Within r²SCAN, Ba1 Ga2 Ge2 Sr2 (space group Immm, orthorhombic) is found to have a visible light transmission (VLT) through a 10 nm film of 27 %, a width of the hyperbolic region of 0.31 eV and an average interband ε₂ between 800 and 2500 nm of 8.5.